Calculated properties

transition-state theory on r2SCAN+rVV10 gives the reaction Ta-O + H2S → Ta-SH + H-O of one molecule with one Ta-O bond in amorphous Ta2O5 (at one 1.84 Å bond picked for a low transition state, with the attacked Ta bonded to 6 O, and the leaving O to 2 Ta at an angle of 141° to the bond) (remark: not checked against measurements; a learned potential made the glass; other bonds change too; may be several orders of magnitude too high; the search is unsure in glasses with a metal; the attacked bond doesn't fully break; a higher saddle may lie on the way; no tunnelling or back reaction) a lg r at 25 °C (reaction frequency r per bond in s⁻¹, gas uptake equilibrated at 1 bar) of -10.3.

transition-state theory on r2SCAN+rVV10 predicts that the reaction Si-O + NH3 → Si-NH2 + H-O of one molecule with one Si-O bond in ZrSiO4 (amorphous) (attack at Si 4-fold coordinated by O, leaving O linked to 1 Si and 2 Zr at 101° and 129° to the reacting bond, one 1.68 Å bond chosen for low product energy) (remark: not checked against measurements; a learned potential made the glass; other bonds change too; the search is unsure in glasses with a metal; no tunnelling or back reaction) has a lg r at 400 °C (reaction frequency r per bond in s⁻¹, gas uptake equilibrated at 1 bar) of -6.4 and a lg r at 900 °C (reaction frequency r per bond in s⁻¹, gas uptake equilibrated at 1 bar) of -1.2.

transition-state theory on r2SCAN+rVV10 gives the reaction Si-O + HCl → Si-Cl + H-O of one molecule with one Si-O bond in Al2SiO5 (amorphous) (scission of a representative 1.61 Å bond, with 4 O around the attacked silicon and 2 Si subtending 144° at the leaving oxygen) (remark: not checked against measurements; a learned potential made the glass; other bonds change too; may be several orders of magnitude too high; the search is unsure in glasses with a metal; rough, as the saddle's unstable mode wasn't resolved; includes a lasting rearrangement of the glass; no tunnelling or back reaction) a lg r at 25 °C (reaction frequency r per bond in s⁻¹, gas uptake equilibrated at 1 bar) of -37.5.